Computed values

BaZnSnSe4 (space group I-4) was studied in r²SCAN, where its calculated smallest valence-to-conduction band separation at the same k-point equals 2.29 eV. Within HSE06, SrLa₂MnAl₂O₉ (space group #139) is found to have a calculated smallest valence-to-conduction band separation at the same k-point of 1.77 eV, a crystallographic density D_x of 6.33 g/cm^3 and an energy relative to competing phases of 14 meV atom⁻¹. Within r²SCAN+rVV10, Ga2SiTe5 (space group P21) is found to have a calculated smallest valence-to-conduction band separation at the same k-point of 1.11 eV. Within r²SCAN, Sr5ZnP4 (space group Pmmn) (no spin) is found to have a calculated smallest valence-to-conduction band separation at the same k-point of 0.52 eV. Within HSE06, Mg₂Si₂(BF₄)₃F₉ (space group #143) is found to have a calculated smallest valence-to-conduction band separation at the same k-point of 9.32 eV. GaAl₂V₃O₁₂ (space group #5) was studied in HSE06, where its calculated smallest valence-to-conduction band separation at the same k-point equals 5.24 eV, its crystallographic density D_x equals 2.59 g/cm^3 and its energy relative to competing phases equals 6 meV atom⁻¹. CaMnHf₂Se₆ (space group #141) was studied in r²SCAN, where its calculated smallest valence-to-conduction band separation at the same k-point equals 1.20 eV. CdMnO₃ (space group #62) was studied in r²SCAN+U, where its calculated smallest valence-to-conduction band separation at the same k-point equals 0.63 eV. Within r²SCAN+U, Cu₂CrO₅ (space group #12) is found to have a calculated smallest valence-to-conduction band separation at the same k-point of 0.78 eV. Within HSE06, BaCa₂MnPHF₄ (space group #166) is found to have a calculated smallest valence-to-conduction band separation at the same k-point of 1.55 eV. PbSnTe₂ (space group #227) was studied in HSE06, where its calculated smallest valence-to-conduction band separation at the same k-point equals 0.64 eV. CuRuO2 (space group P21/m) was studied in r²SCAN+U, where its calculated smallest valence-to-conduction band separation at the same k-point equals 0.78 eV.